{"compound": "Sc3PdAg3O8", "space_group": "C2/m", "system": "neutral Ag vacancy (site 2 of 2), 30-atom cell, from the pure elements", "method": "DFT (r2SCAN)", "E_f [eV]": 1.63}
{"compound": "WNb3O6", "space_group": "P1", "system": "neutral H interstitial, 30-atom cell, chemical potentials of the pure elements", "method": "hybrid DFT (HSE06)", "remark": "doubtful: it includes the strain energy of another functional's geometry", "E_f [eV]": -0.76}
{"compound": "Pt2LaSrP2", "space_group": "P63/mmc", "system": "neutral P on the Pt site, 36-atom cell, chemical potentials of the pure elements", "method": "hybrid DFT (HSE06)", "remark": "doubtful: it includes the strain energy of another functional's geometry", "E_f [eV]": 1.69}
{"compound": "VSr3Si2O8", "space_group": "P-3m1", "system": "neutral Si vacancy defect, 42-atom cell, chemical potentials of the pure elements", "method": "r²SCAN+D3(BJ)-ATM", "E_f [eV]": 5.47}
{"compound": "Zn5Pd", "space_group": "P-62m", "system": "neutral Zn vacancy defect (next to 2 Pd and 10 Zn), in the palladium-rich limit, using a cell of 36 atoms", "method": "MACE-MPA-0 (machine-learned potential)", "E_f [eV]": 0.28}
{"compound": "LiCs2PO4", "space_group": "Cmc21", "system": "neutral Li vacancy defect, 32-atom cell, chemical potentials of the pure elements", "method": "PBEsol+D3(BJ)", "remark": "doubtful: it includes the strain energy of another functional's geometry", "E_f [eV]": 4.89}
{"compound": "La3PSe2", "space_group": "C2/m", "system": "neutral native P interstitial, 36-atom cell, chemical potentials of the pure elements", "method": "PET-OMat-S (machine-learned potential)", "E_f [eV]": 1.57}
{"compound": "Pd3Zr", "space_group": "I4/mmm", "system": "neutral Pd on the Zr site, in the zirconium-rich limit, using a cell of 32 atoms", "method": "DFT (PBEsol)", "E_f [eV]": 3.73}
{"compound": "Al8NP7", "space_group": "P-4m2", "system": "neutral Al vacancy (next to 4 P), 64-atom cell, from the pure elements", "method": "DFT (PBEsol)", "E_f [eV]": 4.76}
{"compound": "FeRbSe2", "space_group": "C2/c", "system": "neutral Fe vacancy defect, 32-atom cell, chemical potentials of the pure elements", "method": "r²SCAN+rVV10", "remark": "doubtful: it includes the strain energy of another functional's geometry", "E_f [eV]": 3.32}
{"compound": "ordered W1.5Mo1.5Ni", "space_group": "P4mm", "system": "neutral Ni vacancy defect (next to 8 Mo and 4 W), 32-atom cell, chemical potentials of the pure elements", "method": "r²SCAN+rVV10", "E_f [eV]": 3.08}
{"compound": "Zn2CdMg3Te6", "space_group": "Cm", "system": "neutral Cd on the Mg site (site 3 of 3), 36-atom cell, chemical potentials of the pure elements", "method": "hybrid DFT (HSE06)", "remark": "doubtful: it includes the strain energy of another functional's geometry", "E_f [eV]": 0.89}
{"compound": "Al3CuY3", "space_group": "P-1", "system": "neutral Al vacancy defect (next to 2 Al), 28-atom cell, chemical potentials of the pure elements", "method": "BEEF-vdW", "remark": "doubtful: it includes the strain energy of another functional's geometry", "E_f [eV]": 1.92}
{"compound": "LuAP", "space_group": "Imma", "system": "neutral O vacancy defect (3-fold site), 40-atom cell, chemical potentials of the pure elements", "method": "DFT (r2SCAN)", "E_f [eV]": 7.12}
{"compound": "BiCoAsO5", "space_group": "P-1", "system": "neutral Co on the As site, 32-atom cell, chemical potentials of the pure elements", "method": "r²SCAN+rVV10", "E_f [eV]": 2.40}
{"compound": "ordered Cd0.75Zn0.25S0.25Se0.75", "space_group": "Pm", "system": "neutral Se vacancy defect (site 3 of 3), 32-atom cell, chemical potentials of the pure elements", "method": "DFT (r2SCAN)", "E_f [eV]": 2.48}